At the transition-state theory on optB88-vdW//r2SCAN+rVV10 (no better than guessing on published processes) level, the initial uptake of tricarbonyl(trimethylenemethane)ruthenium after the inhibitor bis(dimethylamino)dimethylsilane (100 Pa; a full layer wherever it stays) on Ru(0001) (clean) vs. a-HfO2 (6.7 OH nm⁻²) (precursor at 10 Pa) (remark: r2SCAN+rVV10 missed its lab check on sticking probabilities; first steps on ideal surfaces, not a film's selectivity; one patch of a glass that a learned potential made; this approach missed its lab check on selectivity; uptake on HfO2 may be too high; uptake on Ru(0001) may be too high) shows a log10 of the ratio of the uptake rate on Ru(0001) to that on HfO2 at 150 °C of 8.8, a log10 of the ratio of the uptake rate on Ru(0001) to that on HfO2 at 250 °C of 6.9 and a log10 of the ratio of the uptake rate on Ru(0001) to that on HfO2 at 350 °C of 5.7.